- pristine MgO (100) facet, surface Mg atom (bonded to 5 O, and to Cl of the adsorbate; 0.3 Å above the adsorbate-free surface's top heavy atom) beside reacted SiMe3Cl (split into C3H9Si (on O) and Cl (on Mg)), surface coverage 0.71 nm⁻²: r²SCAN+rVV10 (remark: other products may be lower) length of the shortest magnesium–oxygen bond 2.13 angstrom, largest bond length d(Mg–O) 2.40 angstrom, Mg–Cl bond length to the adsorbate 2.39 angstrom